Task: estimate the RPBE on r2SCAN+rVV10 geometries result for a shorted capacitor of polar (Pca21) Hf0.5Zr0.5O2 (001) between Mo(110) electrodes (8 cation planes thick, ordered alloy, bcc Mo strained to fit the film, abrupt single-domain model, polarization counted from cubic fluorite, polarized from bottom to top, with one O vacancy between cation planes 1 and 2 from the bottom, on a site that is threefold in the bulk, one per 79 Å², neutral cell) (remark: not checked against measurements).
Answer: defect formation energy of the vacancy (chemical potential from O₂ at 0 K, no correction applied) 4.96 eV